First-principles data

Crystal  System  Method  Remark  Base-10 logarithm of the unimolecular rate constant from the adsorbed state in s⁻¹ at 250 °C
amorphous SiO2 with 4.1 OH per nm²  reaction O-[C3H9Si]* + RuCpEt(CO)2 → O-Ru(C5H5)(CO)2* + [C3H9Si]Et (RuCpEt(CO)2 = dicarbonyl(cyclopentadienyl)(ethyl)ruthenium) at a full inhibitor layer of (dimethylamino)trimethylsilane (bound by SiMe3(NMe2) + H* → SiC3H9* + C2H7N; 2.8 per nm²), less one molecule per cell,, 1.45 nm² cell, gas at 10 Pa  transition-state theory on rev-vdW-DF2//r2SCAN+rVV10  not checked against measurements; from a constrained structure, not a true saddle; one patch of a glass that a learned potential made; the slab has a lower form; with estimated vibrations  -36.9
a-Al₂O₃ slab with 7.2 surface OH per nm²  reaction O-H* + AlMe2(OiPr) → O-AlMe(OiPr)* + CH4 (AlMe2(OiPr) = isopropoxodimethylaluminium) at a full inhibitor layer of (dimethylamino)trimethylsilane (bound by SiMe3(NMe2) + H* → SiC3H9* + C2H7N; 2.7 per nm²), 1.11 nm² cell, gas at 10 Pa  transition-state theory on optB88-vdW//r2SCAN+rVV10  not checked against measurements; one patch of a glass that a learned potential made; the slab has a lower form; with estimated vibrations  1.5
clean Cu(111) surface  reaction Hf(NMe2)4 → Hf(NMe2)3* + NMe2* (Hf(NMe2)4 = tetrakis(dimethylamido)hafnium) at a full inhibitor layer of pyridine (bound by pyridine → C5H4N* + ½ H2; 4.7 per nm²), 1.48 nm² cell, gas at 10 Pa  transition-state theory on optB88-vdW//r2SCAN+rVV10  not checked against measurements; from a constrained structure, not a true saddle; the inhibitors move aside, over an unknown barrier; with estimated vibrations  -31.5
clean Ru(0001) surface  reaction [C4H9S]* + Ru(PhEt)(Et-chd) → [C4H9S]Ru(PhEt)* + Et-chd (Ru(PhEt)(Et-chd) = (1-ethyl-1,4-cyclohexadiene)(ethylbenzene)ruthenium) at a full inhibitor layer of butanethiol (bound by BuSH → C4H9S* + ½ H2; 5.7 per nm²), less one molecule per cell,, 1.57 nm² cell, gas at 10 Pa  transition-state theory on rev-vdW-DF2//r2SCAN+rVV10  not checked against measurements; a structure isn't fully relaxed; from a constrained structure, not a true saddle; its electronic state is in doubt; with estimated vibrations  -37.1
a-Si₃N₄ surface bearing 4.3 NH₂ groups and 4.3 NH groups per nm²  reaction N-H* + PH3 → N-PH2* + H2, 1.16 nm² cell, gas at 10 Pa  transition-state theory on rev-vdW-DF2//r2SCAN+rVV10  this method missed its lab check on sticking probabilities; its edge-sharing tetrahedra may be unusually reactive; one patch of a glass that a learned potential made; the slab has a lower form  -10.1
bare W(110)  reaction Mo(cht)(CO)3 → C10H7MoO3* + H* (by C-H scission; Mo(cht)(CO)3 = tricarbonyl(cycloheptatriene)molybdenum) at a full inhibitor layer of trimethoxy(propyl)silane (bound by Si(nPr)(OMe)3 → SiC5H13O2* + CH2O* + ½ H2; 2.0 per nm²), 1.48 nm² cell, gas at 10 Pa  transition-state theory on rev-vdW-DF2//r2SCAN+rVV10  not checked against measurements; an unconfirmed saddle; the inhibitors move aside, over an unknown barrier; with estimated vibrations  -9.2
a-HfO₂ slab with 6.7 surface OH per nm²  reaction O-[C3H9Si]* + Hf(OtBu)4 → O-Hf(OtBu)3* + [C3H9Si]OtBu (Hf(OtBu)4 = tetrakis(tert-butoxo)hafnium) at a full inhibitor layer of (dimethylamino)trimethylsilane (bound by SiMe3(NMe2) + H* → SiC3H9* + C2H7N; 2.5 per nm²), less one molecule per cell,, 1.19 nm² cell, gas at 10 Pa  transition-state theory on HSE06-D3(BJ)//r2SCAN+rVV10  not checked against measurements; an unconfirmed saddle; crowded by its periodic images; one patch of a glass that a learned potential made; with estimated vibrations  -11.4
bare TiN(100)  reaction [C4H10O3P]* + Ru(tmm)(CO)3 → [C4H10O3P]Ru(tmm)(CO)2* + CO (Ru(tmm)(CO)3 = tricarbonyl(trimethylenemethane)ruthenium) at a full inhibitor layer of butylphosphonic acid (bound by BuPO3H2 → PC4H10O3* + ½ H2; 5.6 per nm²), less one molecule per cell,, 1.78 nm² cell, gas at 10 Pa  transition-state theory on rev-vdW-DF2//r2SCAN+rVV10  not checked against measurements; from a constrained structure, not a true saddle; with estimated vibrations  -29.4
Mo native oxide, modeled as a-MoO₃ with 4.1 OH/nm²  reaction SiMe2(NMe2)2 → SiMe2(NMe2)* + NMe2* (SiMe2(NMe2)2 = bis(dimethylamino)dimethylsilane), 1.46 nm² cell, gas at 10 Pa  transition-state theory on rev-vdW-DF2//r2SCAN+rVV10  this method missed its lab check on sticking probabilities; a structure isn't fully relaxed; an electron probably moves on adsorption; one patch of a glass that a learned potential made; the adsorbed molecule is an ion; with estimated vibrations  1.6